rev-vdW-DF2 predicts that the reaction Ru(EtCp)* → Ru* + (EtCp)* on Ru(10-15) (remark: this method puts whole depositions too far uphill) has a surface reaction energy ΔE, each adsorbate in its own cell of 0.40 eV. RPBE//rev-vdW-DF2 gives the reaction Mo((CH3)3CN)2(N(CH3)2)2* → Mo((CH3)3CN)2(N(CH3)2)* + N(CH3)2* on Mo(110) (remark: this method puts whole depositions too far uphill) a surface reaction energy ΔE, each adsorbate in its own cell of -1.15 eV. r2SCAN+rVV10//rev-vdW-DF2 gives surface decomposition of RuF₅* to RuF₄* + F* on the Al termination of RuAl(100) (remark: this method puts whole depositions too far uphill) a surface reaction energy ΔE, each adsorbate in its own cell of -1.80 eV. optB88-vdW//r2SCAN+rVV10 predicts that the reaction WF6 → WF5* + F* at a full inhibitor layer of bis(dimethylamino)dimethylsilane (bound by SiMe2(NMe2)2 + H* → SiC4H12N* + C2H7N; 2.1 per nm²), less one molecule per cell, on OH-terminated amorphous SiO₂ (4.1 OH nm⁻²) (surface cell area 1.45 nm²) (remark: not checked against measurements; a product has no bond to the surface, and might desorb; one patch of a glass that a learned potential made; the reference layer relaxed to a lower form; the slab has a lower form) has an adsorbed-product state energy with respect to the isolated reactants of -0.97 eV. optB88-vdW//rev-vdW-DF2 gives SiCl₂(ads) → SiCl(ads) + Cl(ads) on CoSi₂(111) (Si termination, Si precoverage 16.1 nm⁻²) (supercell area of 1.12 nm²) (remark: not checked against measurements) a surface reaction energy ΔE, each adsorbate in its own cell of -0.18 eV. r2SCAN+rVV10 predicts that the etch step (*Si)3Si(OH) + HCl(g) → (*Si)3SiCl + H2O(g) (HCl replacing OH) on (111)-oriented Si with 100% of its top-layer atoms carrying one OH apiece (cell area 1.15 nm²) (remark: not checked against measurements) has an energy of reaction for infinitely separated reactants and products of -0.19 eV, an adsorbed product complex energy with respect to the isolated reactants of -0.44 eV and an E_des of the gaseous product of 0.25 eV. rev-vdW-DF2 predicts that the dissociation of adsorbed C₂H₆ into adsorbed C₂H₅ and H on the Al/Co-terminated CoAl(110) surface (remark: not checked against measurements) has a surface reaction energy ΔE, each adsorbate in its own cell of -0.29 eV. r2SCAN+rVV10//rev-vdW-DF2 predicts that the reaction W(N(CH3)2)2* → W(CH3NCH2)(N(CH3)2)* + H* on W(110) (remark: this method puts whole depositions too far uphill) has a surface reaction energy ΔE, each adsorbate in its own cell of -0.92 eV. optB88-vdW//rev-vdW-DF2 predicts that the reaction tmeda* → CH3N(CH2)CH2CH2N(CH3)CH3* + H* on Co/Si-terminated CoSi(100) (tmeda: tetramethylethylenediamine) (remark: not checked against measurements) has a surface reaction energy ΔE, each adsorbate in its own cell of 0.31 eV. r2SCAN+rVV10//rev-vdW-DF2 predicts that the elementary step SiH₃SiH₂SiH₂* → SiH₃SiH₂* + SiH₂* on the Ru/Si-terminated (110) surface of RuSi in the CsCl structure type (remark: not checked against measurements; an adsorbate has partly split; a bond is so stretched that an adsorbate may be little more than its pieces) has a surface reaction energy ΔE, each adsorbate in its own cell of 0.18 eV. optB88-vdW//rev-vdW-DF2 gives the splitting of surface-bound C₂H₂ into 2 surface-bound CH fragments on iridium(111) with a pre-existing zinc coverage of 15.5 atoms per nm² (supercell area of 1.03 nm²) (remark: not checked against measurements) a surface reaction energy ΔE, each adsorbate in its own cell of 1.80 eV. rev-vdW-DF2 on r2SCAN+rVV10 geometries predicts that the reaction Si-C + NH3 → Si-NH2 + H-C of one molecule with one Si-C bond in organosilicate glass (SiCOH) with CH2 as a quarter of its bridges (modelled as Si32C16O48H32) (mean over 3 typical bonds) (remark: the same calculation in r2SCAN+rVV10 missed its lab check on reaction energies; the glass is a bond-switching model) has a reaction energy relative to the gas-phase molecule and the pristine glass (negative = exothermic) of 0.29 eV.